First-principles data

According to optB88-vdW//rev-vdW-DF2, CH<sub>2</sub>CH<sub>2</sub>OH/Ru(0001) with 1.9 EtCp nm⁻² preadsorbed (A = 1.59 nm²) (remark: the same calculation in rev-vdW-DF2 missed its lab check on clean surfaces; the clean surface's cell may differ in width) has an adsorption energy penalty vs. the clean surface (positive = weaker binding) of 0.18 eV. According to r²SCAN+rVV10//rev-vdW-DF2, atomic H adsorbed on Mo(110) precovered with 2.3 C6H6 per nm² (1.75 nm² cell) (remark: the same calculation in rev-vdW-DF2 missed its lab check on clean surfaces; the clean surface's cell may differ in width) has an adsorption energy penalty vs. the clean surface (positive = weaker binding) of 0.04 eV.